DFT results

compound	case	method	remark	result
a-Si3N4 with 4.3 NH2/nm² and 4.3 NH/nm²	reaction [C11H19O2]* + MoO2Cl2 → Cl* + [C11H19O2]MoO2Cl at a full inhibitor layer of 2,2,6,6-tetramethyl-3,5-heptanedione (enol) (bound by Hthd + NH2* → C11H19O2* + NH3; 1.7 per nm²), 1.16 nm² supercell	HSE06-D3(BJ)//r²SCAN+rVV10	not checked against measurements; from a constrained structure, not a true saddle; its edge-sharing tetrahedra may be unusually reactive; one patch of a glass that a learned potential made; the slab has a lower form	transition-state energy relative to the separated reactants 2.91 eV; barrier height measured from the adsorbed state 3.38 eV
amorphous-phase MgSiO3	reaction Si-O + NH3 → Si-NH2 + H-O of one molecule with one Si-O bond, at one 1.56 Å bond picked for a low transition state and for a low product, with the attacked Si bonded to 4 O, and the leaving O to 1 Si and 1 Mg at an angle of 135° to the bond	PBE0-D3(BJ) on r²SCAN+rVV10 geometries	barely checked against measurements; a learned potential made the glass; other bonds change too; probably about 0.2 eV too low, to judge by coupled cluster on molecules; the search is unsure in glasses with a metal; the attacked bond doesn't fully break; a higher saddle may lie on the way	energy of the transition state with respect to the separated reactants (free molecule and glass) 0.23 eV
amorphous SiO2 surface bearing 4.1 OH groups per nm²	reaction [C5H9O2]* + HfCl4 → Cl* + [C5H9O2]HfCl3 at a full inhibitor layer of pivalic acid (bound by tBuCOOH + OH* → C5H9O2* + H2O; 2.8 per nm²), less one molecule per cell,, 1.45 nm² supercell	HSE06-D3(BJ)//r²SCAN+rVV10	not checked against measurements; one patch of a glass that a learned potential made; the slab has a lower form	transition-state energy relative to the separated reactants 0.45 eV; barrier height measured from the adsorbed state 1.74 eV; final-state energy with products adsorbed, relative to reactants at infinite separation -0.46 eV; reaction energy from the separated reactants to the separated products 0.18 eV
amorphous Al2O3 surface bearing 7.2 OH groups per nm²	reaction [C4H9O3P]H* + MoOCl4 → [C4H9O3P]MoOCl3* + HCl at a full inhibitor layer of butylphosphonic acid (bound by BuPO3H2 + OH* → PC4H10O3* + H2O; 5.4 per nm²), 1.11 nm² supercell	HSE06-D3(BJ)//r²SCAN+rVV10	not checked against measurements; from a constrained structure, not a true saddle; one patch of a glass that a learned potential made; the reference layer relaxed to a lower form; the slab has a lower form; the true top may be higher	transition-state energy relative to the separated reactants 1.00 eV; barrier height measured from the adsorbed state 1.58 eV
amorphous-phase HfO2	reaction Hf-O + NH3 → Hf-NH2 + H-O of one molecule with one Hf-O bond, scission of a representative 2.04 Å bond, with 6 O around the attacked hafnium and 3 Hf around the leaving oxygen, whose other bonds lie 103° and 140° from it	rev-vdW-DF2 on r²SCAN+rVV10 geometries	barely checked against measurements; a learned potential made the glass; other bonds change too; probably about 0.2 eV too low, to judge by coupled cluster on molecules; the search is unsure in glasses with a metal; the attacked bond doesn't fully break; counted from a lower form of the glass	energy of the transition state with respect to the separated reactants (free molecule and glass) 2.77 eV
clean (0001) surface of ruthenium	reaction AlMe3 → C3H8Al* + H* (by C-H scission; AlMe3 = trimethylaluminium) at a full inhibitor layer of acetic acid (bound by AcOH → C2H3O2* + ½ H2; 7.6 per nm²), 1.57 nm² supercell	r²SCAN+rVV10	not checked against measurements; from a constrained structure, not a true saddle; the inhibitors move aside, over an unknown barrier	transition-state energy relative to the separated reactants 2.26 eV; barrier height measured from the adsorbed state 3.09 eV; shift of the transition-state energy by the inhibitor, inhibited less uninhibited surface, each at its best site 3.98 eV
clean (111) surface of copper	reaction HfCp(NMe2)3 → Hf(C5H5)(NMe2)2* + NMe2* (HfCp(NMe2)3 = (cyclopentadienyl)tris(dimethylamido)hafnium) at a full inhibitor layer of hexanethiol (bound by HexSH → C6H13S* + ½ H2; 6.1 per nm²), less one molecule per cell,, 1.48 nm² supercell	r²SCAN+rVV10	not checked against measurements; a lower path may exist; a surface atom is drawn up, over an unknown barrier; from a constrained structure, not a true saddle; the inhibitors move aside, over an unknown barrier	transition-state energy relative to the separated reactants 6.89 eV; barrier height measured from the adsorbed state 7.49 eV; shift of the transition-state energy by the inhibitor, inhibited less uninhibited surface, each at its best site 7.66 eV
clean (100)-oriented TiN surface	reaction RuCp2 → C10H9Ru* + H* (by C-H scission, with the H going to the surface's N; RuCp2 = bis(cyclopentadienyl)ruthenium) at a full inhibitor layer of trimethoxy(propyl)silane (bound by Si(nPr)(OMe)3 → SiC5H13O2* + CH3O*; 1.7 per nm²), less one molecule per cell,, 1.78 nm² supercell	r²SCAN+rVV10	not checked against measurements	transition-state energy relative to the separated reactants 0.13 eV; barrier height measured from the adsorbed state 1.07 eV; shift of the transition-state energy by the inhibitor, inhibited less uninhibited surface, each at its best site -0.11 eV; final-state energy with products adsorbed, relative to reactants at infinite separation -0.12 eV